{"formula": "InGaSe2", "case": "sheet, +0.75% biaxial strain in its plane", "xc": "r2SCAN meta-GGA", "direction-averaged hole mass mh (harmonic mean) [m_e]": 3.052, "strain energy Es [meV atom⁻¹]": 0.846, "mean in-plane stress (σxx + σyy)/2 (negative in compression) [N/m]": 0.622}
{"formula": "Cd5Se4Te", "sg": "I-4m2", "xc": "DFT-LDA", "direction-averaged hole mass mh (harmonic mean) [m_e]": 0.134, "GH [GPa]": 13.21, "isotropic Young's modulus in the Voigt–Reuss–Hill (VRH) scheme [GPa]": 36.99, "elastic constant C11 [GPa]": 87.68, "elastic constant C12 [GPa]": 43.55}
{"formula": "SnSi3O8", "sg": "Cmmm", "xc": "DFT (PBEsol)", "direction-averaged hole mass mh (harmonic mean) [m_e]": 1.341}
{"formula": "MgLa2O4", "sg": "I4/mmm", "xc": "DFT (PBEsol)", "direction-averaged hole mass mh (harmonic mean) [m_e]": 1.731}
{"formula": "In2AlP2As", "sg": "P3m1", "xc": "optB88-vdW", "direction-averaged hole mass mh (harmonic mean) [m_e]": 0.112}
{"formula": "Hf3ZrO8", "sg": "P-4m2", "case": "ε_biax = +1.2% in the (001) plane", "xc": "MS2", "remark": "doubtful", "direction-averaged hole mass mh (harmonic mean) [m_e]": 1.450}
{"formula": "zirconium oxysulfide (ZrOS)", "sg": "F-43m", "xc": "SCAN", "direction-averaged hole mass mh (harmonic mean) [m_e]": 0.551}
{"formula": "Al4PAs3", "sg": "I-42m", "xc": "DFT (PBE)", "direction-averaged hole mass mh (harmonic mean) [m_e]": 0.257, "GH [GPa]": 41.53, "isotropic Young's modulus in the Voigt–Reuss–Hill (VRH) scheme [GPa]": 104.3, "elastic constant C11 [GPa]": 109.0, "elastic constant C12 [GPa]": 51.93}
{"formula": "PZO (PbZrO3)", "sg": "Amm2", "xc": "GLLB-SC", "direction-averaged hole mass mh (harmonic mean) [m_e]": 0.733}
{"formula": "SnGe5N8", "sg": "R-3m", "case": "ε_biax = -0.8% in the (11-20) plane", "xc": "DFT (PBEsol)", "remark": "doubtful", "direction-averaged hole mass mh (harmonic mean) [m_e]": 0.823}
{"formula": "As6SSe4Te4", "case": "2D sheet", "xc": "DFT-LDA", "direction-averaged hole mass mh (harmonic mean) [m_e]": 0.429}
{"formula": "In3Ga2P3As2", "sg": "Imm2", "case": "+0.75% biaxial strain in the (010) plane", "xc": "DFT-LDA", "remark": "doubtful: the gap is so narrow that the bands may be inverted", "direction-averaged hole mass mh (harmonic mean) [m_e]": 0.062}
{"formula": "La2TaNbO8", "sg": "P2", "case": "+1% strain applied along the [001] axis", "xc": "DFT (PBEsol)", "direction-averaged hole mass mh (harmonic mean) [m_e]": 1.914, "strain energy Es [meV atom⁻¹]": 0.693, "tension-positive uniaxial stress [GPa]": 1.813}
{"formula": "CdZnGeO4", "sg": "Imma", "xc": "DFT-LDA", "remark": "doubtful", "direction-averaged hole mass mh (harmonic mean) [m_e]": 3.008}
{"formula": "Sr3CdNb2O9", "sg": "P-3m1", "xc": "r2SCAN+rVV10", "remark": "doubtful", "direction-averaged hole mass mh (harmonic mean) [m_e]": 0.817}
{"formula": "Ca6PBiCl6", "sg": "P4/mmm", "xc": "DFT (PBEsol)", "direction-averaged hole mass mh (harmonic mean) [m_e]": 0.347}
{"formula": "zinc telluride (ZnTe)", "sg": "P6_3mc", "xc": "DFT (PBEsol)", "direction-averaged hole mass mh (harmonic mean) [m_e]": 0.212, "experiment": "ZnTe (zincblende, F-43m): hole mass = 0.6 m_e"}
{"formula": "BaHgO2", "sg": "R-3m", "case": "+2.4% uniaxial deformation along [1-100], cell otherwise fixed", "xc": "DFT-LDA", "remark": "doubtful", "direction-averaged hole mass mh (harmonic mean) [m_e]": 1.191}
{"formula": "scandium aluminate (ScAlO3)", "sg": "R3m", "case": "-2% strain applied along the [11-20] axis", "xc": "DFT (PBEsol)", "direction-averaged hole mass mh (harmonic mean) [m_e]": 0.853, "strain energy Es [meV atom⁻¹]": 3.120, "tension-positive uniaxial stress [GPa]": -4.722}
{"formula": "AuAsO2", "sg": "R-3m", "xc": "r2SCAN meta-GGA", "direction-averaged hole mass mh (harmonic mean) [m_e]": 1.368}
{"formula": "ZrCoBi", "sg": "F-43m", "case": "+1.5% biaxial strain in the (110) plane", "xc": "GLLB-SC", "direction-averaged hole mass mh (harmonic mean) [m_e]": 0.390}
{"formula": "Pb2ZrTiO6", "sg": "P4mm", "xc": "DFT (PBEsol)", "direction-averaged hole mass mh (harmonic mean) [m_e]": 0.511}
{"formula": "Pb2GaNbO6", "sg": "P4/mmm", "xc": "DFT (PBE)", "direction-averaged hole mass mh (harmonic mean) [m_e]": 0.499}
{"formula": "Ga2AlSbAs2", "sg": "Imm2", "xc": "DFT (PBEsol)", "direction-averaged hole mass mh (harmonic mean) [m_e]": 0.084, "GH [GPa]": 36.64, "isotropic Young's modulus in the Voigt–Reuss–Hill (VRH) scheme [GPa]": 92.04, "Poisson's ratio (Voigt–Reuss–Hill average)": 0.256, "empirical-model Hv [GPa]": 5.533}
{"formula": "H4CoO2BrCl", "sg": "Cm", "xc": "DFT (PBE)", "direction-averaged hole mass mh (harmonic mean) [m_e]": 3.612, "highest spin moment of any atom [Bohr magnetons]": 2.436}
{"formula": "CdZn3O4", "sg": "Cm", "case": "at p = 12 GPa", "xc": "DFT (PBE)", "direction-averaged hole mass mh (harmonic mean) [m_e]": 0.281}
{"formula": "Li2BiSbO6", "sg": "P4/m", "xc": "DFT-LDA", "remark": "doubtful: the gap is so narrow that the bands may be inverted", "direction-averaged hole mass mh (harmonic mean) [m_e]": 1.544}
{"formula": "Pb2HfZrO6", "sg": "P4/mmm", "xc": "DFT-LDA", "remark": "doubtful", "direction-averaged hole mass mh (harmonic mean) [m_e]": 0.446}
{"formula": "SnGe4Te5", "sg": "Cm", "case": "ε_biax = +2.4% in the (001) plane", "xc": "DFT (PBE)", "direction-averaged hole mass mh (harmonic mean) [m_e]": 0.125, "strain energy Es [meV atom⁻¹]": 7.342, "average in-plane stress (tensile positive) [GPa]": 1.454}
{"formula": "MgZn4O5", "sg": "R3m", "case": "ε_biax = -1.5% in the (0001) plane", "xc": "DFT (PBEsol)", "direction-averaged hole mass mh (harmonic mean) [m_e]": 0.606, "strain energy Es [meV atom⁻¹]": 3.812, "average in-plane stress (tensile positive) [GPa]": -3.381}
{"formula": "ScAlSi2O7", "sg": "C2", "xc": "DFT (PBEsol)", "remark": "doubtful", "direction-averaged hole mass mh (harmonic mean) [m_e]": 2.748}
{"formula": "CdMnS2", "sg": "Cm", "xc": "DFT (PBEsol)", "direction-averaged hole mass mh (harmonic mean) [m_e]": 0.262, "highest spin moment of any atom [Bohr magnetons]": 4.267}